ThAu (space group Cmcm)
functional: r²SCAN+SOC
remark: doubtful: it includes the strain energy of another functional's geometry
ΔEf: -0.72 eV/atom

HfZr3O8 (space group #115), -3% biaxial strain in the (001) plane
functional: GGA-PBEsol
strain along the (001) plane normal: 1.543 %

PbSiC2 (space group #115), on the lattice of SnSiC2
functional: GW (G₀W₀@LDA)
theoretical minimum direct band gap: 1.969 eV

Mg2SiSe6S, sheet, -0.75% biaxial strain in its plane
functional: HSE06
remark: doubtful: the cells may differ in a second way, such as a distortion that only some of them made, so their differences needn't come from the stated change
theoretical E_gap: 1.82 eV

EuScAl8 (space group #12), -2.25% uniaxial strain along [010]
functional: LDA
total magnetic moment per atom: 0.69 μ_B/atom

Ag2ZnGeH8 (space group #156)
functional: AM05
remark: doubtful: it includes the strain energy of another functional's geometry
ΔEf: 0.44 eV/atom

PtNiCu2 (space group #12)
functional: GGA-PBE
density of electronic states g(E) within roughly 0.2 eV on either side of the Fermi level: 0.604 states/eV per atom
average Fermi velocity: 4.627 10⁵ m/s

IrAgO3 (space group #227)
functional: MACE-MPA-0 (machine-learned potential)
remark: without LO-TO splitting
highest-frequency Γ mode without LO–TO splitting: 632 1/cm

Li2SbAsO6 (space group #148), R-3 order with 100% unlike pairs
functional: SCAN
theoretical E_gap: 3.88 eV

MoWO6 (space group P4mm)
functional: SevenNet-0 (machine-learned potential)
lowest zone-centre optic mode frequency (negative when imaginary): -66.41 1/cm

PbFe2HfO6 (space group #146)
functional: mBJ
total magnetic moment per atom: 0.00 μ_B/atom

Ga3P2Sb (space group #119), on the lattice of Ga3As2Sb
functional: PET-OMat-S (machine-learned potential)
bulk modulus B: 41 GPa

BiSbSe2Te, 2D slab, -2% biaxial strain in its plane
functional: r²SCAN
theoretical E_gap: 1.23 eV

Y2Sc2InN5 (space group Cm)
functional: LDA
remark: doubtful: it includes the strain energy of another functional's geometry
ΔE vs. C2/m order: -2.714 meV atom⁻¹

ZrTiO4 (zirconium titanate) (space group #119)
functional: r²SCAN+rVV10
cell volume per atom: 12.8 Å³ per atom

CuPt-ordered Ga2PAs
functional: GGA-PBEsol
cell volume per atom: 21.3 Å³ per atom